pristine Rh(111), C atom (bonded to 3 H and C) of intact adsorbed HNEtMe, surface coverage 1.01 nm⁻² by r²SCAN ΔSCF on r²SCAN+rVV10 geometries (remark: not checked against measurements) => core-level C 1s binding-energy shift (relative to C bonded to 3 H and C in gaseous HNEtMe, after adding the adsorbate-free surface's work function) -0.80 eV, initial-state part of the C 1s shift (relative to C bonded to 3 H and C in gaseous HNEtMe, after adding the adsorbate-free surface's work function) 1.54 eV, final-state (screening) part of the C 1s shift (relative to C bonded to 3 H and C in gaseous HNEtMe, after adding the adsorbate-free surface's work function) -2.34 eV
clean MgO(100), C atom (bonded to H and 2 C; one of 5 alike) of intact adsorbed aniline, surface coverage 0.71 nm⁻² by PBEsol ΔSCF on r²SCAN+rVV10 geometries (remark: not checked against measurements) => ΔE_B C 1s vs. gas-phase aniline C bonded to H and 2 C, mean over 5 such atoms -0.34 eV
hydroxylated (010) surface of β-Ga2O3 with OH densities of 5.8 nm⁻² (terminal) and 5.8 nm⁻² (bridging), C atom (in C2H6GaO; bonded to 3 H and O) of the adsorbed product of the step O-GaMe2* + N2O → O-GaMe(OMe)* + N2 (earlier: GaMe3 binds at O-H and loses Me as CH4), surface coverage 0.73 nm⁻² by HSE06 ΔSCF on r²SCAN+rVV10 geometries (remark: not checked against measurements; the product may have lower forms) => C 1s core-electron binding energy shift (ΔCEBE) from C attached to 3 H and one Ga in gaseous Me3Ga 1.80 eV
Cl-terminated Si0.5Ge0.5(100)-(2×1) (one Cl per dimer atom), C atom (in C2H5Zn; bonded to 2 H, C and Zn) of reacted ZnEt2 (split into C2H5ClZn (with Cl from the slab, on Cl) and C2H5 (on Ge)), surface coverage 0.82 nm⁻² by PBEsol ΔSCF on r²SCAN+rVV10 geometries (remark: not checked against measurements; one random arrangement of the alloy; other products may be lower) => ΔBE(C 1s) relative to C bonded to 2 H, C and Zn in gaseous ZnEt2 -0.22 eV